Computed values

We ran r²SCAN+U on AlCrF6(0001) (space group R-3) (top layer a half layer of Cr, then 3 F) and found that its surface energy per unit area is 1.26 J m⁻².

When the (11-20) surface of Ta7Nb2 (space group P-3m1) (ending in Ta7Nb2 over Ta7Nb2) is calculated with r²SCAN, the surface energy per unit area is 2.50 J m⁻².

We ran r²SCAN on Hf2Ti3N4(10-10) (space group P-3m1) (top layer Hf (out of HfTiN), then TiN (out of HfTiN) and TiN2) and found that its surface energy per unit area is 2.64 J m⁻².

We ran r²SCAN on the (010) surface of BaSc4Si5O17 (space group P21/m) (ending in half a plane of O over ScO) and found that its surface energy per unit area is 1.43 J m⁻².

We ran r²SCAN on the (101) surface of Ni4PdAlP (space group P4/mmm) (ending in half a plane of Pd over Ni) and found that its surface energy per unit area is 2.08 J m⁻².

We ran r²SCAN on low-temperature phase manganese bismuth(0001) (top layer a half layer of Mn, then Bi) and found that its surface energy per unit area is 0.83 J m⁻².

When a (10-1) slab of BaSe2 (barium diselenide) (space group C2/c) (top layer Se, then Ba) is calculated with r²SCAN+rVV10, the surface energy per unit area is 0.35 J m⁻².

When Pb(AsF6)F(101) (space group P-1) (top layer F, then Pb and F) is calculated with r²SCAN+rVV10, the surface energy per unit area is 0.37 J m⁻².

We ran r²SCAN on the (01-11) surface of Li3DySb2 (space group P-3m1) (ending in half a plane of Li over Li and Sb) and found that its surface energy per unit area is 0.55 J m⁻².

When the (001) surface of CrB-type YGe (space group Cmcm) (ending in YGe over YGe) is calculated with r²SCAN, the surface energy per unit area is 1.11 J m⁻².

We ran r²SCAN on ScZrIn(10-10) (space group P6_3/mmc) (top layer ScIn, then 2 Zr) and found that its surface energy per unit area is 1.50 J m⁻².

We ran r²SCAN on Pd3Pb2Se2(0001) (space group R-3m) (top layer a half layer of Pb, then Se) and found that its surface energy per unit area is 0.36 J m⁻².

We ran r²SCAN on Pd2TiIn(111) (space group Fm-3m) (top layer a half layer of In, then Pd) and found that its surface energy per unit area is 1.57 J m⁻².

We ran r²SCAN on the (111) surface of V2C (space group Pbcn) (ending in V over V and V) and found that its surface energy per unit area is 3.04 J m⁻².

We ran r²SCAN+rVV10 on Ga2TeSe4(101) (space group I4/m) (top layer Se, then Ga) and found that its surface energy per unit area is 0.48 J m⁻².

We ran r²SCAN+rVV10 on Sr3P4(010) (space group Fdd2) (top layer SrP, then SrP2) and found that its surface energy per unit area is 0.73 J m⁻².

We ran r²SCAN on PbFCl-type lanthanum fluorosulfide(001) (top layer S, then La) and found that its surface energy per unit area is 0.59 J m⁻².

When a (22-1) slab of vivianite (Fe3(PO4)2·8H2O) (top layer 2 H (out of FePOH2), then H, O2H (out of O3H2), O (out of OH), H (out of OH), OH (out of O3H2), FePO (out of FePOH2) and OH2) is calculated with r²SCAN+U+rVV10, the surface energy per unit area is 0.56 J m⁻².

When CsCl-type RhIn(111) (space group Pm-3m) (top layer a half layer of In, then Rh) is calculated with r²SCAN, the surface energy per unit area is 1.51 J m⁻².

When a (40-1) slab of FeCr2S4 (iron chromium sulfide) (space group C2/m) (top layer a half layer of Fe, then S) is calculated with r²SCAN, the surface energy per unit area is 0.69 J m⁻².

We ran r²SCAN on Ca8Ga2Al(010) (space group C2/m) (top layer Ca8Ga2Al, then Ca8Ga2Al) and found that its surface energy per unit area is 0.68 J m⁻².

We ran r²SCAN+rVV10 on the (100) surface of SnTe2 (space group Pbca) (ending in Te over Sn) and found that its surface energy per unit area is 0.20 J m⁻².

When a (010) slab of ScO (scandium monoxide) (space group Pmmn) (top layer a half layer of ScO, then O) is calculated with r²SCAN, the surface energy per unit area is 1.22 J m⁻².

When BaIn2O4(001) (space group P2_1/c) (top layer O, then BaIn2O2) is calculated with r²SCAN, the surface energy per unit area is 1.12 J m⁻².